DFT results

Cu2ZnIn2S5 (space group Cm), P on S's site; the study of a defect (r2SCAN, along one configuration coordinate); room-temperature linewidth of the acceptor emission band 0.17 eV
Cu2HgGeSeS3 (space group Cm), Ni on Cu's site; the study of a defect (r2SCAN, along one configuration coordinate); room-temperature linewidth of the acceptor emission band 0.19 eV
Cu₃VTe₃Se (space group R3m), Ni atom occupying a Cu lattice site (Ni(Cu)); the study of a defect (r2SCAN, along one configuration coordinate); room-temperature linewidth of the acceptor emission band 0.13 eV